First-principles data

| Compound | Space group | Method | Magnetisation μ0M [T] | Spin polarization at the Fermi level [%] |
|---|---|---|---|---|
| MnNiSn | F4̄3m, cubic | DFT-r2SCAN | 0.85 | -17 |